Simulation summary

We ran SevenNet-l3i5 (machine-learned potential) on Cd₃B₂Sn₃C₂ (P-6m2) (+0.8% biaxial strain in the (0001) plane) and found that its E(ε) − E(0) is 1.073 meV per atom and its half-trace of the in-plane stress tensor (compression negative) is 1.165 GPa.
When ordered MgSn₀.₅Si₀.₅O₃ (R3) (+3% uniaxial strain along [0001]) is calculated with MACE-MPA-0 (machine-learned potential), the E(ε) − E(0) is 6.298 meV per atom and the σ (uniaxial, tension positive) is 6.371 GPa.
We ran r²SCAN+D3(BJ) on YSc2InN4 (I-4m2) (+0.75% biaxial strain in the (001) plane) and found that its E(ε) − E(0) is 1.627 meV per atom and its half-trace of the in-plane stress tensor (compression negative) is 2.753 GPa.
We ran optB88-vdW on trigonal Te (P3121) (+3% shear strain between [1-100] and [0001]) and found that its E(ε) − E(0) is 3.924 meV per atom and its shear stress is 1.160 GPa.
When lutetium germanide (LuGe₂) (Cmmm) (+1% biaxial strain in the (100) plane) is calculated with SevenNet-l3i5 (machine-learned potential) (remark: doubtful: it relaxed to a cell whose proportions differ from the given one's by over 8%), the E(ε) − E(0) is 1.232 meV per atom and the half-trace of the in-plane stress tensor (compression negative) is 0.962 GPa.
When ordered Sc₀.₅Ga₀.₅N (R-3m) (+0.5% biaxial strain in the (0001) plane) is calculated with PET-MAD-S 1.6 (machine-learned potential), the E(ε) − E(0) is 0.861 meV per atom and the half-trace of the in-plane stress tensor (compression negative) is 2.645 GPa.
When ordered InP₀.₈As₀.₂ (Imm2) (-1.5% uniaxial strain along [010]) is calculated with SevenNet-l3i5 (machine-learned potential), the E(ε) − E(0) is 1.675 meV per atom and the σ (uniaxial, tension positive) is -1.330 GPa.
We ran PET-OMat-S (machine-learned potential) on the Fe-Co-Pt-Ni compound FeCo₃PtNi₃ (P4mm) (-1% uniaxial strain along [001]) and found that its E(ε) − E(0) is 0.482 meV per atom and its σ (uniaxial, tension positive) is -1.338 GPa.
We ran DFT (PBEsol) on Ga₂BAs₃ (P3m1) (-1% biaxial strain in the (0001) plane) and found that its E(ε) − E(0) is 2.218 meV per atom and its half-trace of the in-plane stress tensor (compression negative) is -1.859 GPa.
When lanthanum antimonide (La₂Sb) (I4/mmm) (+1.6% biaxial strain in the (001) plane) is calculated with PET-OMAD-S (machine-learned potential), the E(ε) − E(0) is 3.537 meV per atom and the half-trace of the in-plane stress tensor (compression negative) is 1.052 GPa.
When berndtite (SnS₂) (P-3m1) (-1% uniaxial strain along [1-100]) is calculated with r²SCAN+D3(BJ), the E(ε) − E(0) is 0.942 meV per atom and the σ (uniaxial, tension positive) is -1.286 GPa.
When yttrium aluminum nitride (YAl₄N₅) (R-3m) (+1% biaxial strain in the (10-10) plane) is calculated with DFT (PBE), the E(ε) − E(0) is 2.712 meV per atom and the half-trace of the in-plane stress tensor (compression negative) is 4.563 GPa.
We ran PBE+D4 on ordered AlP₀.₂₅As₀.₅Sb₀.₂₅ (Pmm2) (+2.4% uniaxial strain along [100], other dimensions held) and found that its E(ε) − E(0) is 5.384 meV per atom and its σ (uniaxial, tension positive) is 2.973 GPa.
When manganese sulfide (MnS₂) (Pnnm) (+1.5% uniaxial strain along [100]) is calculated with SevenNet-l3i5 (machine-learned potential), the E(ε) − E(0) is 1.457 meV per atom and the σ (uniaxial, tension positive) is 2.180 GPa.
When hafnium oxide (HfO₂) (P4₂/nmc) (-1.6% biaxial strain in the (001) plane) is calculated with DFT (PBE), the E(ε) − E(0) is 10.88 meV per atom and the half-trace of the in-plane stress tensor (compression negative) is -9.601 GPa.
We ran PET-OMat-S (machine-learned potential) on TaW2Mo2 (Fmm2) (+2.25% shear strain between [001] and [100]) and found that its E(ε) − E(0) is 2.608 meV per atom and its shear stress is 2.261 GPa.
When CsCl-type CoSi (Pm-3m) (+3.6% biaxial strain in the (111) plane) is calculated with PET-OMat-S (machine-learned potential), the E(ε) − E(0) is 26.11 meV per atom and the half-trace of the in-plane stress tensor (compression negative) is 10.52 GPa.
When scandium gallium yttrium nitride (Sc₂GaY₂N₅) (I4/mmm) (+1% uniaxial strain along [100], other dimensions held) is calculated with DFT (PBEsol), the E(ε) − E(0) is 1.263 meV per atom and the σ (uniaxial, tension positive) is 3.333 GPa.
We ran MACE-MPA-0 (machine-learned potential) on GeSi5 (Pm) (+3.6% shear strain between [010] and [001]) and found that its E(ε) − E(0) is 3.469 meV per atom and its shear stress is 1.482 GPa.
When a two-dimensional crystal of ordered W₀.₅Mo₀.₅S₂ (+1.5% uniaxial strain in its plane, at right angles to a shortest lattice vector) is calculated with GFN1-xTB (tight binding), the E(ε) − E(0) is 1.934 meV per atom and the uniaxial stress as force per unit width (positive for tension) is 1.339 N/m.
When ordered In₀.₆Ga₀.₄P₀.₂As₀.₈ (Imm2) (+2.25% shear strain between [001] and [010]) is calculated with DFT (PBE), the E(ε) − E(0) is 1.630 meV per atom and the shear stress is 0.871 GPa.
We ran bond-order (force field) on Cd2TeSe (Cm) (+3% uniaxial strain along [010]) and found that its E(ε) − E(0) is 4.267 meV per atom and its σ (uniaxial, tension positive) is 1.480 GPa.
When fluorite-type LuH₂ (Fm-3m) (-1% biaxial strain in the (001) plane) is calculated with PET-OMat-S (machine-learned potential), the E(ε) − E(0) is 0.871 meV per atom and the half-trace of the in-plane stress tensor (compression negative) is -1.377 GPa.
When SnMgSiGeN4 (Cm) (+2% biaxial strain in the (001) plane, other dimensions held) is calculated with DFT (PBEsol), the E(ε) − E(0) is 8.464 meV per atom and the half-trace of the in-plane stress tensor (compression negative) is 5.366 GPa.
When the W-Ag compound W₃Ag (P2/m) (-0.5% biaxial strain in the (001) plane) is calculated with MACE-MPA-0 (machine-learned potential), the E(ε) − E(0) is 0.925 meV per atom and the half-trace of the in-plane stress tensor (compression negative) is -1.852 GPa.
We ran PET-OMAD-S+D3(BJ) (machine-learned potential) on W3MoS8 (Imm2) (+2.25% biaxial strain in the (010) plane) and found that its E(ε) − E(0) is 15.80 meV per atom and its half-trace of the in-plane stress tensor (compression negative) is 6.576 GPa.
We ran PET-MAD-S 1.6 (machine-learned potential) on ordered Sn₀.₂₅Ge₀.₂₅Si₀.₅O₂ (Pmmm) (+1% biaxial strain in the (001) plane) and found that its E(ε) − E(0) is 4.138 meV per atom and its half-trace of the in-plane stress tensor (compression negative) is 6.969 GPa.
We ran PET-OMat-S (machine-learned potential) on spinel Rh₂CoO₄ (-2.25% biaxial strain in the (001) plane, other dimensions held) and found that its E(ε) − E(0) is 14.16 meV per atom and its half-trace of the in-plane stress tensor (compression negative) is -9.274 GPa.
We ran DFT (PBE) on hexagonal-diamond Ge (-3% biaxial strain in the (0001) plane, other dimensions held) and found that its E(ε) − E(0) is 23.47 meV per atom and its half-trace of the in-plane stress tensor (compression negative) is -5.572 GPa.
When wurtzite ZnTe (P6₃mc) (-3% uniaxial strain along [0001], other dimensions held) is calculated with bond-order (force field), the E(ε) − E(0) is 8.141 meV per atom and the σ (uniaxial, tension positive) is -3.259 GPa.
We ran SevenNet-l3i5 (machine-learned potential) on FeCoNi2 (R-3m) (-1.5% biaxial strain in the (0001) plane) and found that its E(ε) − E(0) is 5.176 meV per atom and its half-trace of the in-plane stress tensor (compression negative) is -5.418 GPa.
We ran MACE-MPA-0 (machine-learned potential) on rutile MoO₂ (P4₂/mnm) (-3% uniaxial strain along [110]) and found that its E(ε) − E(0) is 10.79 meV per atom and its σ (uniaxial, tension positive) is -9.727 GPa.